Simulation summary

Compound & Space group & Case & Method & Remark & Result & measured \\
\hline
Ba4Nb2O9 & P63/m & - & HSE06 & - & calculated smallest direct gap 5.173 eV & - \\
AlPO4 & P21 & -1.2% biaxial strain in the (001) plane & HSE06 & - & lattice constant a 5.021 Å; lattice constant b 8.348 Å; lattice constant c 5.134 Å; density 2.154 g/cm³; mean distance to the nearest neighbour 1.554 Å; shortest distance from Al to its first shell of neighbours 1.724 Å & unstrained AlPO4 (trigonal, P3121): density = 2.56 g/cm³ (single crystal, 298 K) \\
Al2BiSbO8 & Immm & - & r2SCAN+D4 & - & calculated band gap 1.24 eV & - \\
Al5BN6 & P31m & +3% uniaxial strain along [0001] & PET-OMat-S+D3(BJ) (machine-learned potential) & - & volume 9.7 Å³ per atom & - \\
vacancy-ordered double perovskite Rb$_{2}$SnBr$_{6}$ & Fm-3m, no. 225 & - & HSE06 & - & energy of formation -1.37 eV per atom & - \\
orthorhombic Ba$_{2}$Ag$_{2}$In & Immm, no. 71 & - & HSEsol & - & density of states within about 0.2 eV of the Fermi level 0.582 states/eV per atom & - \\
tetragonal Ti$_{5}$In & P4/mmm, no. 123 & - & PBEsol & - & density of states within about 0.2 eV of the Fermi level 1.343 states/eV per atom; shear modulus (Hill average) 39.48 GPa; Young's modulus (Hill average) 105.9 GPa; elastic constant C11 137.4 GPa; elastic constant C12 118.2 GPa; elastic constant C13 83.62 GPa & - \\
tetragonal LaPdGa$_{3}$ & I4mm, no. 107 & - & PBEsol & - & density of states within about 0.2 eV of the Fermi level 0.446 states/eV per atom; shear modulus (Hill average) 39.33 GPa; Young's modulus (Hill average) 103.4 GPa; elastic constant C11 143.5 GPa; elastic constant C12 50.77 GPa; elastic constant C13 77.70 GPa & - \\
monoclinic ordered Hf$_{0.25}$Ti$_{0.25}$Zr$_{0.5}$S$_{1.5}$Se$_{0.5}$ & Cm, no. 8 & - & r2SCAN & - & hole mass (harmonic mean over directions) 0.308 m_e & - \\
HfZr3Al4 & Cm & - & HSE06 & - & density of states within about 0.2 eV of the Fermi level 0.448 states/eV per atom & - \\
trigonal La$_{3}$LuO$_{6}$ & P3m1, no. 156 & uniaxial [0001] strain of +3.6%, laterally clamped & r2SCAN & - & static permittivity 28.8 & - \\
hexagonal VS & P-6m2, no. 187 & - & PBEsol & - & bulk modulus 187 GPa & - \\
tetragonal ordered IrGa$_{0.2}$Al$_{0.8}$ & P4/mmm, no. 123 & - & PET-MAD-S 1.6 (machine-learned potential) & - & elastic constant C44 123.5 GPa; Poisson's ratio (Hill average) 0.274; longitudinal speed of sound in a polycrystal 4.995 km/s; transverse speed of sound in a polycrystal 2.788 km/s; elastic Debye temperature 387.6 K & - \\
tetragonal MgTiAgIn & P4mm, no. 99 & - & vdW-DF & - & volume 20.2 Å³ per atom & - \\
In2GaAlSb3As & P1 & +2% biaxial strain in the (001) plane & r2SCAN & without LO-TO splitting & top optical phonon 317 cm⁻¹ & - \\
tetragonal HfAu$_{6}$Ga & P4/mmm, no. 123 & - & MS0 & - & density of states within about 0.2 eV of the Fermi level 0.395 states/eV per atom & - \\